Simulation summary

According to B3PW91, Cs8S2TeSe (space group C2/m) (remark: doubtful: it includes the strain energy of another functional's geometry) has an energy of mixing from Cs4SSe and Cs4STe in the R-3m structure of 1.553 meV/atom.